Calculated properties

r²SCAN predicts that Ag4SnBi (F-43m) has a lattice parameter a of 7.982 Å.